| Formula | Symmetry | Functional | Result |
|---|---|---|---|
| monoclinic Co₄Ni₄CuRu₅ | Pm, monoclinic | GGA-PBEsol | mean interatomic distance between copper and its 12 nearest neighbouring atoms 2.583 Å; mean interatomic distance between ruthenium and its 12 nearest neighbouring atoms 2.570 Å |
| triclinic Co₄Cu₃PtNi₆ | P1, triclinic | GGA-PBEsol | mean interatomic distance between copper and its 12 nearest neighbouring atoms 2.490 Å |